DFT results

crystal	symmetry	case	theory	energy in PBEsol above the mixture of its competing phases [meV per atom]
hexagonal Fe$_{2}$B$_{3}$	P6$_{3}$/mmc, No. 194	compare: mixture	PBEsol against the same mixture	41
cubic Pt$_{2}$ZrSc	Fm$\bar{3}$m, No. 225	compare: mixture	PBEsol against the same mixture	96
Li2NiF4	I4/mmm	compare: mixture	PBEsol against the same mixture	23
tetragonal RhCaK$_{2}$Si	P4/nmm, No. 129	compare: mixture	PBEsol against the same mixture	52
hexagonal NiLaSb	P6$_{3}$/mmc, No. 194	compare: mixture	PBEsol against the same mixture	-46
monoclinic Sn$_{2}$Cu$_{2}$Ba	C2/m, No. 12	compare: mixture	PBEsol against the same mixture	4
orthorhombic Co$_{3}$B (tricobalt boride)	Pnma, No. 62	compare: mixture	PBEsol against the same mixture	19